Computed values

Ba2Mg intermetallic (space group I4/mmm); the learned potential PET-MAD, at its own relaxed structure and not DFT's; volume, as a learned potential alone relaxes it 51.34 Å³ per atom; formation energy, as a learned potential alone relaxes it 0.005 eV per atom; energy above rivals, as a learned potential alone relaxes it 71 meV per atom
uranium vanadium nitride U2VN3 (space group Immm); r²SCAN (remark: the magnetic order is undecided); largest atomic moment 1.43 μB; magnetisation 0.00 T; size of the spin polarisation at Fermi level 0.0 %; lead of parallel spins over the best other order -2 meV per magnetic atom
sodium strontium antimonide NaSrSb (space group Pnma); r²SCAN+rVV10; net moment 0.00 μB/atom
ScAl intermetallic (space group Cmcm); r²SCAN; density 3.03 g/cm³; energy above competing phases 48 meV/atom; cohesive energy 4.23 eV/atom; states at Fermi level 0.59 per eV per atom